Simulation summary

## SrIn2Ag intermetallic in P4/mmm, +1.5% uniaxial strain along [100]
DFT-PBE results
remark: doubtful
elastic strain energy: 1.024 meV/atom

## W3SeO12 in P4
WC results
remark: doubtful: it includes the strain energy of another functional's geometry
formation energy: -1.65 eV per atom

## Fe6PtAg intermetallic in P4/mmm
EAM (force field) results
V/N: 12.8 Å3/atom

## LuAlO3 in R-3c
DFT-PBE results
lowest zone-centre optic mode frequency (negative when imaginary): -89.85 cm⁻¹

## ZrWTi2C4 in R-3m
revPBE results
electronic DOS in a window of about ±0.2 eV centered on the Fermi energy: 0.272 states/eV per atom

## Pd4Bi3Sb (palladium bismuth antimonide) in P-6m2
WC results
electronic DOS in a window of about ±0.2 eV centered on the Fermi energy: 0.495 states/eV per atom

## SrFeTaO5 (strontium iron tantalum oxide) in C2/c
PBE+U results
maximum local spin moment: 4.220 μB

## AuNi2 intermetallic in I4/mmm, spins alternating (100) planes
LAK results
maximum local spin moment: 0.429 μB

## RuCoPdNi intermetallic in Pmmm
DFT-PBEsol results
electronic DOS in a window of about ±0.2 eV centered on the Fermi energy: 1.435 states/eV per atom
average band velocity magnitude at EF: 2.459 10⁵ m/s
DOS spin polarization near EF: -14.46 %
maximum local spin moment: 1.832 μB

## YHf2Zr intermetallic in Pmm2, +3.6% uniaxial strain along [001]
PW91 results
electronic DOS in a window of about ±0.2 eV centered on the Fermi energy: 0.877 states/eV per atom
average band velocity magnitude at EF: 2.794 10⁵ m/s

## PbSiO3 in Pm-3m, +6.75% shear strain between [001] and [110]
MACE-MPA-0 (machine-learned potential) results
elastic strain energy: 26.05 meV/atom
shearing stress (τ): 11.73 GPa

## W6Mo intermetallic in R-3, +4.5% biaxial strain in the (0001) plane
DFT-PBE results
V/N: 17.1 Å3/atom

## NaGdTi2O6 (sodium gadolinium titanium oxide) in I-42m
SevenNet-0 (machine-learned potential) results
formation energy: -3.03 eV per atom

## 4H-silicon carbide
DFT-PBEsol results
lowest zone-centre optic mode frequency (negative when imaginary): 188.6 cm⁻¹
relative permittivity εr (electronic contribution, averaged over directions): 7.180
lab value: electronic permittivity 6.78 (4H, along c)

## PdCoSi in Amm2
DFT-PBEsol results
V/N: 12.6 Å3/atom

## h-BN in P63/mmc, +1.6% uniaxial strain along [1-100]
non-SCC DFTB+LJ (tight binding) results
electron effective mass m*: 0.59 m₀